Calculated properties

WTi2VO8 (Cmmm, #65), (1 0 0) slab, film 9.8 angstroms in thickness / r2SCAN (remark: not the ground state) / surface energy 0.98 J/m2
FeCo4Ni7 (P-1) / r2SCAN / lattice constant a 4.234 Å / lattice constant b 5.003 Å / lattice constant c 6.470 Å / density 9.091 g/cm³ / mean distance to the nearest neighbour 2.439 Å / shortest distance between two atoms 2.431 Å
La3MnGa3Ge2 (P-62m, #189) / PBEsol (remark: not the ground state) / elastic constant C13 53.22 GPa / elastic constant C33 148.6 GPa / elastic constant C44 72.88 GPa / largest spin moment on one atom 2.927 μB / Poisson's ratio (Hill average) 0.240 / longitudinal speed of sound in a polycrystal 4.341 km/s
Sr3IrO6 (R-3, #148) / mBEEF (remark: not the ground state) / largest spin moment on one atom 1.600 μB
Ti4CrN5 (R-3m) / r²SCAN+rVV10 / density of states within about 0.4 eV of the Fermi level 0.383 states/eV per atom / spin polarisation near the Fermi level -6.64 % / largest spin moment on one atom 2.615 μB
La2CoAuC (P4/mmm, #123) / HSE06 / bulk modulus 101 GPa
Cu2ZnAlTe4 (I-42m, #121), neutral copper vacancy (VCu), supercell size: 32 atoms, reference: pure elements / PBEsol / formation energy 0.81 eV
Ag3PSe4 (P-43n, #218) / HSE06 / computed widest gap near the Fermi level 0.950 eV / computed gap between filled and empty levels 0.950 eV
Chevrel-phase Mo3Se4, tantalum substituting for molybdenum (TaMo), on 1 of 12 sublattice sites / rev-vdW-DF2 / computed gap between filled and empty levels 0.000 eV
Sr2ZrTiO6 (I4/m, #87) / r2SCAN / volume 13.0 Å³/atom
KZnP, (11-20) slab, t ≈ 8 Å, outermost K atoms replaced with Na / N12-SX / ionization energy 4.94 eV
HfAg3 (P4/nmm, #129), (1 0 0) slab, film 4.8 angstroms in thickness / r2SCAN / surface energy 1.45 J/m2
LaPd2Ga (R-3m, #166), (10-10) slab, film 7.6 angstroms in thickness / HSE06 / computed band gap 0.00 eV
MoCr2 (Fd-3m, #227), cobalt substituting for chromium (CoCr), on 1 of 16 sublattice sites / r2SCAN / density of states within about 0.4 eV of the Fermi level 1.251 states/eV per atom
Nb3Se4 (P63/m, #176), lithium substituting for niobium (LiNb), on 1 of 12 sublattice sites / HSE06 / substitution energy 0.26 eV
Mg2PbSnSe4 (Pmm2, #25), neutral selenium vacancy (VSe) (site 2 of 4), supercell size: 32 atoms, reference: pure elements / r2SCAN / formation energy 2.63 eV
CsAcS2 (R3m, #160), (11-20) slab, film 8.8 angstroms in thickness / HSE06 / surface energy 0.53 J/m2
Ag5Al4 (I4/mmm, #139) / HSE06 / density of states within about 0.4 eV of the Fermi level 0.292 states/eV per atom
ZrS2 (R-3m) / LDA / mean electron effective mass 0.38 m_e
Ti3Ta4SiC4 (P3m1, #156), hafnium substituting for tantalum (HfTa) (site 1 of 4), on 1 of 16 sublattice sites / SOGGA11 (remark: doubtful: it includes the strain energy of another functional's geometry) / substitution energy -0.51 eV
Ni6CuIn5 (P-6m2), Cd substituting for In (site 2 of 4), 1 in 15 / r²SCAN+rVV10 / density of states within about 0.4 eV of the Fermi level 0.549 states/eV per atom
Ta5MoIr6 (Cm), close pair / r2SCAN (remark: doubtful: the reference from which the result counts may be unsound) / interaction energy of the pair (negative for attraction) 0.116 eV
Pt3B2 (R-3c, #167) / HSE06 / density of states within about 0.4 eV of the Fermi level 0.116 states/eV per atom
indium gallium zinc oxide (Cm, #8) / r2SCAN (remark: doubtful: a label or description may not fit the structure that was computed) / lattice constant a 5.748 Å / lattice constant b 3.319 Å / lattice constant c 8.813 Å